HISS gives Y3Sc2SiTe5 [C2/m] (remark: doubtful: it includes the strain energy of another functional's geometry) a ΔH_mix relative to Sc5SiTe5 (C2/m) and Y5SiTe5 (C2/m) of 11.10 meV/atom.